AlN(10-10), with one OH on each top Al and one H on each top N, recoil ejection of H from the surface, kick along the outward normal to the H atom, which has 1 H-O bond to the surface and is outermost, 0.93 nm² cell at 0 K, one trajectory after a recoil of 6.419 eV by r²SCAN molecular dynamics => mag. moment on the H (atomic spheres, 1.61 fs) 0.00 μ_B, mag. moment on the H (atomic spheres, 3.69 fs) 0.00 μ_B, mag. moment on the H (atomic spheres, 7.36 fs) 0.31 μ_B, mag. moment on the H (atomic spheres, 15.4 fs) 0.38 μ_B, mag. moment on the H (atomic spheres, 23.04 fs) 0.38 μ_B, mag. moment on the H (atomic spheres, 32.24 fs) 0.38 μ_B
pristine Si(100) in the p(2×2) buckled-dimer reconstruction after an uptake of 0.8 HCl nm⁻², recoil ejection of H from the surface, 3.683 eV primary knock-on atom H, 0.49 Å deeper than the outermost atom, 1 H–Si bond to the slab, directed along the normal toward vacuum, 1.18 nm² cell, 0 K, one simulation by r²SCAN molecular dynamics => mag. moment on the H (atomic spheres, 2.14 fs) 0.00 μ_B, mag. moment on the H (atomic spheres, 4.97 fs) 0.00 μ_B, mag. moment on the H (atomic spheres, 9.22 fs) 0.32 μ_B, mag. moment on the H (atomic spheres, 15.28 fs) 0.36 μ_B